monoclinic ZnHgCd2TeSe2S in No. 6 by DFT (PBEsol) -> bulk modulus K 53 GPa
trigonal PtZrSe2Te2 in No. 156, +0.75% uniaxial strain along [11-20] by HSE06+D3(BJ) -> cell volume per atom 23.6 Å3/atom
tetragonal Ni4Nb in No. 87, on the lattice of NbPt4 by DFT (PBEsol) (remark: without LO-TO splitting) -> highest optical phonon frequency at Γ 118 1/cm
Al5P2As2Sb in Imm2, at 6 GPa by AM05 -> computed smallest valence-to-conduction band gap at the same k-point 0.854 eV
W4S5Se3 in P3m1 by GFN1-xTB (tight binding) (remark: doubtful: it relaxed to a cell whose proportions differ from the given one's by over 8%; without LO-TO splitting) -> highest optical phonon frequency at Γ 444 1/cm
monoclinic GaIn4LuN6 in No. 12 by DFT (r2SCAN) -> formation energy from the elements -0.28 eV/atom
trigonal ordered ZnS0.25Se0.75 in No. 156, at 6 GPa by PET-OMat-S (machine-learned potential) -> wavenumber of the lowest-lying optical phonon at the Brillouin zone centre (negative if imaginary) 39.59 1/cm
monoclinic AlScO3 in No. 11, +3% biaxial strain in the (100) plane by DFT (LDA) -> E_strain 15.61 meV per atom, direction-averaged in-plane stress σip (positive for tension) 7.173 GPa
tetragonal ordered ZnSe0.5Te0.5 in No. 115, +0.5% uniaxial strain along [001] by DFT (r2SCAN) -> cell volume per atom 25.6 Å3/atom
monoclinic Rb2HOBr in No. 11 by HSEsol -> cell volume per atom 25.5 Å3/atom
BaZnBiF in P4/nmm by hybrid DFT (HSE06) -> computed energy gap 0.00 eV
orthorhombic CoB in No. 62 by DFT (r2SCAN) -> formation energy from the elements -0.30 eV/atom
rhombohedral GaIn4AsSb4 in No. 160 by optB86b-vdW -> DOS near EF (about ±0.2 eV) 0.054 states/eV per atom
monoclinic PbSrBa2Te4 in No. 10 by DFT (PBEsol) -> ⟨ε∞⟩ 7.998, orientationally averaged refractive index in the long-wavelength limit 2.828
rhombohedral H4PbNCl3 in No. 146, at 4 GPa by DFT (r2SCAN) -> relative change in volume ΔV/V0 -10.71 %
GaAl4N2As3 in I-4m2 by PET-OMat-S (machine-learned potential) -> second-order elastic constant C44 72.07 GPa, isotropic Poisson ratio (VRH) 0.266, empirical Vickers hardness estimate 7.913 GPa, polycrystalline longitudinal sound velocity 6.308 km/s, polycrystalline shear wave velocity 3.563 km/s, Debye temperature derived from elastic moduli 456.1 K